Calculated properties

r²SCAN predicts that an iridium dopant on a zinc site (Ir_Zn) in MgSe8Zn7 (space group F-43m) (ordered alloy, Wyckoff position 4b, coordinated by 4 Se at an average distance of 2.47 Å) has a distance from the Ir atom to its nearest neighbour, Se (charge -1) of 2.47 Å and a displacement of the Ir atom from the lattice site (charge -1) of 0.24 Å.

HSE06 gives Ir on Zn's site in zinc-blende ZnSe (space group F-43m) a distance from the Ir atom to its nearest neighbour, Se (charge -1) of 2.43 Å and a displacement of the Ir atom from the lattice site (charge -1) of 0.37 Å.